Calculated properties

At the PW91 level, hexagonal LiMg$_{2}$ intermetallic (space group P6$_{3}$/mmc) shows a volume of 21.8 Å³ per atom. According to EAM (force field), Ag3Fe (space group Fm-3m) has an elastic constant C11 of 99.14 GPa, an elastic constant C12 of 114.7 GPa and an elastic constant C44 of 59.68 GPa. At the PET-MAD-S 1.6 (machine-learned potential) level, trigonal In$_{2}$AlSb$_{2}$As (space group P3m1) (+1.2% biaxial strain in the (0001) plane) shows a lowest optical phonon at the zone centre (negative if imaginary) of 30.06 cm⁻¹. At the DFT (PBE) level, cubic HgSO$_{4}$ (space group F$\bar{4}$3m) (at 4 GPa) shows an electron effective mass of 0.46 electron masses. According to r²SCAN+rVV10, orthorhombic SrPbAsBr (space group Pmm2) has an electron effective mass of 0.70 electron masses. At the SevenNet-0 (machine-learned potential) level, monoclinic tantalum niobium selenide TaNbSe$_{5}$ (space group Pm) shows a volume of 29.6 Å³ per atom. At the DFT (PBEsol) level, ZrS2 (space group Fm-3m) shows a mean Fermi velocity of 3.444 10⁵ m/s. According to DFT (r2SCAN), a two-dimensional (2D) nanosheet of calcium cadmium chloride CaCdCl$_{4}$ (-3% uniaxial strain in its plane, at right angles to a shortest lattice vector) has a theoretical band gap of 4.74 eV. According to DFT (r2SCAN), trigonal SiGe (space group P$\bar{3}$m1) has a volume of 21.4 Å³ per atom. According to DFT (PBEsol), monoclinic niobium tungsten sulfide NbW$_{3}$S$_{8}$ (space group Pm) has a density of states within about 0.4 eV of the Fermi level of 0.398 states/eV per atom. According to DFT (r2SCAN), tetragonal WSeO$_{6}$ (space group P4/mmm) has a density of states within about 0.2 eV of the Fermi level of 0.415 states/eV per atom. According to DFT (r2SCAN), orthorhombic tungsten molybdenum oxide WMoO$_{4}$ (space group Cmmm) (+1.5% uniaxial strain along [010]) has a theoretical band gap of 0.00 eV. At the DFT (PBEsol) level, CaZnO2 (space group R-3m) shows a formation energy of -2.18 eV per atom. According to DFT (PBEsol), CdPb3SeTe3 (space group P4/mmm) has a volume of 30.7 Å³ per atom. At the DFT (PBEsol) level, orthorhombic W$_{3}$MoSe$_{6}$Te$_{2}$ (space group Pmm2) (+1% uniaxial strain along [001]) (remark: doubtful) shows a hole mass (harmonic mean over directions) of 0.997 m_e. At the revTPSS level, rhombohedral TiHfCSi (space group R3m) (at 6 GPa) shows a density of states within about 0.2 eV of the Fermi level of 0.355 states/eV per atom and a mean Fermi velocity of 5.249 10⁵ m/s. At the DFT (PBEsol) level, tetragonal barium zirconium titanium oxide Ba$_{2}$ZrTiO$_{6}$ (space group P4/mmm) (started as P4/mmm) shows a formation energy of -3.29 eV per atom. According to DFT (r2SCAN), CdMnSSe (space group R3m) (remark: doubtful: it includes the strain energy of another functional's geometry) has a formation energy of -0.82 eV per atom. According to DFT (PBE), tetragonal Ba$_{3}$CdP$_{2}$O (space group P4/mmm) (on the lattice of Ba3ZnP2O) has a mean distance to the nearest neighbour of 2.523 Å and a mean distance from the Cd site to its 2 nearest neighbours of 2.343 Å. At the PET-OMAD-S (machine-learned potential) level, trigonal calcium gallium aluminum arsenide CaGaAl$_{2}$As (space group P3m1) (-3% uniaxial strain along [0001]) shows a volume of 21.0 Å³ per atom. According to DFT (PBE), orthorhombic iridium platinum silicide IrPtSi$_{2}$ (space group Pmn2$_{1}$) (+1.5% shear strain between [010] and [100]) has a density of states within about 0.2 eV of the Fermi level of 0.129 states/eV per atom. At the DFT (PBEsol) level, hexagonal mercury sulfide HgS (space group P6$_{3}$mc) (-0.5% biaxial strain in the (10-10) plane) shows a lattice constant c of 13.53 Å, a density of 7.595 g/cm³, a mean distance to the nearest neighbour of 2.545 Å, a shortest distance from S to its first shell of neighbours of 2.544 Å, a longest distance from S to its first shell of neighbours of 2.554 Å and a strain normal to the (10-10) plane of 0.601 %. Measurements on unstrained HgS (cinnabar, P3121) find a density of 8.09 g/cm³. According to DFT (PBE), roaldite (Fe$_{4}$N) (no spin) has a theoretical band gap of 0.00 eV. According to PBEsol+D3(BJ), HgZnTe2 (space group C2/m) has a volume of 27.6 Å³ per atom. At the DFT (PBEsol) level, cubic iron tin carbide Fe$_{3}$SnC (space group Pm$\bar{3}$m) shows a density of 9.040 g/cm³, a mean distance to the nearest neighbour of 2.056 Å, a lattice constant a of 3.798 Å and a mean distance from the Fe site to its 2 nearest neighbours of 1.899 Å. In the lab, Fe3SnC (Pm-3m) shows a = 3.85 Å (fcc ordered ternary carbide, X-ray diffraction). According to DFT (PBEsol), trigonal CdAl$_{2}$CSi (space group P3m1) (at 3 GPa) has a theoretical band gap of 0.00 eV. According to SevenNet-l3i5 (machine-learned potential), tetragonal hafnium selenide HfSe$_{2}$ (space group P4$_{2}$/nmc) (remark: without LO-TO splitting) has a highest zone-center phonon of 216 cm⁻¹. According to DFT (PBE), monoclinic In$_{2}$Ga$_{2}$PSbAs$_{2}$ (space group C2) (+1% uniaxial strain along [010]) has an energy relative to the unstrained cell of 0.467 meV/atom and a uniaxial stress, positive in tension of 0.583 GPa. At the GFN1-xTB (tight binding) level, B2NP (space group P3m1) shows an electron effective mass of 0.74 electron masses. At the PET-MAD-S 1.6 (machine-learned potential) level, rhombohedral HgZnSeTe (space group R3m) shows a bulk modulus of 46 GPa. At the DFT (PBE) level, tetragonal hafnium iron iridium boride Hf$_{2}$FeIr$_{5}$B$_{2}$ (space group P4/mbm) shows a lattice constant a of 9.130 Å and a lattice constant c of 3.286 Å. According to DFT (LDA), orthorhombic Ge$_{2}$SSe (space group Pmc2$_{1}$) (-1.5% biaxial strain in the (001) plane) has an energy relative to the unstrained cell of 3.732 meV/atom and a mean in-plane stress, positive in tension of -1.994 GPa.